First-principles data

According to r²SCAN, ZrIrSn (P-62m) has an E_form of -0.81 eV/atom.

According to r²SCAN, SrMgF4 (Cmc21) has an E_form of -4.02 eV/atom.

At the r2SCAN+rVV10 level, NaI3Br3 (P-1) shows an E_form of -0.54 eV/atom.

According to r²SCAN, ZrIrGe (P-62m) has an E_form of -0.92 eV/atom.

According to HSE06+D3, ordered Ba0.5Sr0.5O (R-3m) has an E_form of -2.83 eV/atom.

At the r²SCAN level, Pm2Pt4P3 (I-4m2) shows an E_form of -1.24 eV/atom.

According to r²SCAN, Li2BaCu (P-6m2) has an E_form of -0.02 eV/atom.

According to r²SCAN, HfTi2Ta2Sb (P4/mmm) has an E_form of -0.18 eV/atom.

Measurements on B2O3 (P3121) find a formation enthalpy of -2.6383 eV/atom (hexagonal, 298 K). According to r²SCAN, B2O3-I has an E_form of -2.54 eV/atom.

At the PBEsol level, Li2Zn2Mo3N6 (P3m1) shows an E_form of -0.56 eV/atom.

According to HSE06, Li3SbTe3 (R3m) has an E_form of -0.73 eV/atom.

According to r²SCAN, PdAuAl4 (P4/mmm) has an E_form of -0.56 eV/atom.

According to r2SCAN+rVV10, BiSbF6 (Pm) has an E_form of -2.56 eV/atom.

According to r²SCAN, CuGa5Se8 (P-42m) has an E_form of -0.67 eV/atom.

According to r²SCAN, YScSb2 (P4/mmm) has an E_form of -1.22 eV/atom.

According to r2SCAN+rVV10, NaAcS2 (R-3m) has an E_form of -2.10 eV/atom.

According to r²SCAN, CuAu2Zn (Fm-3m) has an E_form of -0.15 eV/atom.

According to r2SCAN+rVV10, InGa2AsP2 (Imm2) has an E_form of -0.42 eV/atom.

At the r2SCAN+rVV10 level, Na2AgRe3O12 (C2/c) shows an E_form of -1.81 eV/atom.

At the r²SCAN level, InTaSeS (P3m1) shows an E_form of -0.87 eV/atom.

Experimentally, Si2ON2 (sinoite, Cmc21) has a formation enthalpy of -887.5 kJ/mol (298.15 K). At the r²SCAN level, Si2ON2 (C2/c) shows an E_form of -1.45 eV/atom.

At the HSE06+D3 level, BiAsO3 (P21/c) shows an E_form of -1.24 eV/atom.

At the r²SCAN level, Li2CdGeO4 (I-4) shows an E_form of -1.89 eV/atom.

According to r2SCAN+rVV10, Cs2PdCl5 (I4/mmm) has an E_form of -1.61 eV/atom.

According to r2SCAN+rVV10, scheelite-type CaZnF4 has an E_form of -3.44 eV/atom.

According to r2SCAN+rVV10, K2AgSbBr6 (Fm-3m) has an E_form of -1.11 eV/atom.

At the r2SCAN+rVV10 level, Ca2GeAsCl5 (P3m1) shows an E_form of -1.99 eV/atom.

At the r²SCAN level, CoPtBe2 (Fm-3m) shows an E_form of -0.56 eV/atom.

According to r2SCAN+rVV10, SnAsBr (P3m1) has an E_form of -0.23 eV/atom.

At the r²SCAN level, SrPtH4 (P4/mmm) shows an E_form of -0.45 eV/atom.

According to r2SCAN+rVV10, Rb2KAu3As2 (R-3m) has an E_form of -0.53 eV/atom.

According to r²SCAN, LiGe2As3 (Cc) has an E_form of -0.20 eV/atom.